Within ωB97X-D3(BJ), the gas-phase metathesis of IrCl₃ with SiH₃N(CH₃)₂ to form Ir(N(CH₃)₂)Cl₂ and SiH₃Cl is found to have a reacting Ir-Cl bond length in reactant 1 of 2.18 Å, a MBO(Ir–Cl) for the reacting bond in the first reactant of 1.14, a q(Ir) (Hirshfeld, reactant 1) of 0.28 e, a d(Si–N) of the reacting bond in the second reactant of 1.72 Å, a Mayer bond order (MBO) of the reactive Si–N bond in the second reactant of 1.11 and a Hirshfeld charge at the Si center of the second reactant of 0.34 e. Within ωB97X-D3(BJ), the gas-phase abstraction TS connecting the reactants IrCl(CO)₃ + CH₃ to the products Ir(CO)₃ + CH₃Cl (doublet path) is found to have a breaking Ir–Cl bond length of 2.53 Å, a MBO of the breaking Ir–Cl bond of 0.46, a bond-forming C···Cl distance of 2.10 Å and a Mayer bond order between the bond-forming C and Cl atoms of 0.50. Within ωB97X-D3(BJ), the gas-phase ligand exchange Ir(Me-amd)(CO)2 + AlCl3 → IrCl(CO)2 + Al(Me-amd)Cl2 (Me-amd: N,N'-dimethylacetamidinate) is found to have a new Ir–Cl bond length in the first product of 2.23 Å, a Mayer bond order of the new Ir-Cl bond in the first product of 0.98, a Hirshfeld partial charge on the Ir atom of the first product of 0.11 e, an Al–N internuclear separation for the new bond in the second-listed product of 1.90 Å, a second-product Mayer bond order for the newly created Al–N bond of 1.46 and a Hirshfeld charge on Al in the second product of 0.46 e.